Relaxed structures from a DFT study of the ligand transfer F* + Zn(acac)2 → acac* + ZnF(acac), which hands acac to a top Zn atom (originally bonded to 4 F and 1 O) on fluorinated wurtzite ZnO(10-10), with 11.9 F per nm²

They can include metastable forms and reference structures, such as a clean host or a free molecule. Learned potentials proposed many of the starting structures, and made any amorphous part.

A slab (C5F31H7O50Zn64), relaxed in r2SCAN+rVV10 with the first 72 atoms held:
157
Lattice="12.232 0 0 -5.4269 10.9622 0 0 0 32.5" pbc="T T F"
F 7.604 2.604 6
F 3.189 5.344 6
F -1.225 8.085 6
F 6.592 10.825 6
F 5.708 0.108 6.566
F 1.293 2.848 6.566
F 9.11 5.589 6.566
F 4.696 8.329 6.566
Zn 0.763 1.065 7.164
Zn 8.58 3.806 7.164
Zn 4.166 6.546 7.164
Zn -0.249 9.287 7.164
Zn 6.806 1.475 7.353
Zn 2.391 4.216 7.353
Zn -2.023 6.957 7.353
Zn 5.794 9.697 7.353
O 2.419 0.333 7.753
O 10.237 3.073 7.753
O 5.822 5.814 7.753
O 1.407 8.554 7.753
F 8.484 0.379 7.923
F 4.069 3.119 7.923
F -0.345 5.86 7.923
F 7.472 8.6 7.923
O 11.643 0.29 8.563
Zn 10.093 1.431 8.645
O 7.228 3.031 8.563
Zn 5.678 4.171 8.645
O 2.813 5.771 8.563
Zn 1.264 6.912 8.645
O -1.601 8.512 8.563
Zn -3.151 9.652 8.645
Zn 3.641 1.34 8.679
Zn -0.774 4.081 8.679
Zn 7.043 6.822 8.679
Zn 2.629 9.562 8.679
F 5.519 0.695 8.988
F 1.105 3.436 8.988
F 8.922 6.176 8.988
F 4.507 8.917 8.988
Zn 12.2 0.006 10.413
Zn 7.785 2.747 10.413
Zn 3.371 5.487 10.413
Zn -1.044 8.228 10.413
O 9.46 1.704 10.505
O 5.045 4.444 10.505
O 0.63 7.185 10.505
O -3.784 9.925 10.505
O 3.331 1.725 10.573
O -1.083 4.466 10.573
O 6.734 7.206 10.573
O 2.319 9.947 10.573
Zn 6.114 0.017 10.766
Zn 1.699 2.757 10.766
Zn -2.716 5.498 10.766
Zn 5.102 8.238 10.766
Zn 9.171 0.023 11.44
Zn 10.832 2.724 11.447
Zn 4.756 2.763 11.44
Zn 0.342 5.504 11.44
Zn 6.417 5.465 11.447
Zn -4.073 8.244 11.44
Zn 2.002 8.205 11.447
Zn -2.412 10.946 11.447
O 0.27 1.677 11.48
O 6.446 1.766 11.519
O 8.087 4.417 11.48
O 2.031 4.507 11.519
O -2.384 7.247 11.519
O 3.673 7.158 11.48
O -0.742 9.898 11.48
O 5.433 9.988 11.519
O 2.476 0.306 13.337
O 8.645 0.399 13.305
Zn 0.794 1.341 13.348
O 10.301 3.033 13.34
O 4.246 3.135 13.308
O 5.91 5.786 13.349
O -0.175 5.859 13.317
Zn 4.218 6.801 13.338
O 1.473 8.519 13.332
O 7.665 8.584 13.316
Zn -0.194 9.568 13.334
Zn 6.973 1.425 13.379
Zn 2.558 4.146 13.379
Zn 8.622 4.079 13.361
Zn -1.865 6.877 13.394
Zn 5.989 9.597 13.362
Zn 2.896 9.61 14.031
Zn 3.901 1.388 14.058
Zn -0.521 4.123 14.085
Zn 7.389 6.818 14.084
O 5.544 0.354 14.225
O 1.127 3.085 14.237
O 4.522 8.568 14.188
O 11.641 0.333 14.278
O 7.265 3.077 14.348
O 2.848 5.822 14.319
O 8.998 5.766 14.289
O -1.536 8.573 14.288
Zn 9.978 1.378 14.408
Zn 5.589 4.114 14.409
Zn 1.164 6.852 14.4
Zn -3.221 9.58 14.402
F 3.326 2.069 15.847
F 6.665 7.572 15.788
F 2.294 10.222 15.846
F -1.087 4.682 15.926
Zn 0.043 0.051 16.095
Zn 1.423 2.728 16.143
Zn 4.789 8.187 16.074
Zn 0.4 10.925 16.111
Zn 7.924 2.829 16.195
Zn 3.451 5.542 16.174
O 0.613 7.144 16.247
Zn -0.957 8.265 16.165
O -3.803 9.95 16.226
O 9.457 1.654 16.279
O 5.004 4.401 16.253
Zn 9.334 5.5 16.315
F -2.823 7.464 16.392
F 6.3 1.731 16.885
F 1.85 4.514 16.886
F 5.251 9.95 16.868
O 0.301 1.612 17.069
O 8.004 4.469 17.089
O 3.615 7.189 17.07
O -0.775 9.898 17.085
Zn 9.009 0.092 17.442
Zn 4.617 2.823 17.449
Zn 7.902 8.383 17.366
Zn 0.118 5.57 17.509
Zn 1.95 7.975 17.534
Zn 6.325 5.202 17.597
Zn -2.464 10.645 17.604
Zn 10.882 2.319 17.684
O -1.698 6.169 18.212
F 6.804 7.013 18.204
F 3.564 1.428 18.266
F 2.487 9.709 18.286
F -0.502 3.891 18.384
F 9.834 1.163 18.839
F 5.397 3.976 18.809
F -3.387 9.345 18.765
O 0.972 6.839 18.871
H 8.662 5.045 19.502
C -1.857 6.292 19.472
H 8.345 6.731 19.9
C 9.052 5.909 20.042
C 0.424 7.157 20.01
C -0.873 6.812 20.341
H 1.578 8.861 20.489
C 1.297 7.91 20.953
H 9.12 5.697 21.107
H 2.222 7.355 21.12
H -1.183 6.996 21.359
H 0.806 8.108 21.902
